Within PBEsol, Lu-doped layered hexagonal AlN (33.3% of cation sites, layers held flat) (clamped to the wurtzite phase's (0001) plane at 0% biaxial strain, one quasi-random Al32Lu16N48 cell) (remark: not checked against measurements) is found to have a lattice constant a of 3.317 Å and a lattice constant c of 4.660 Å.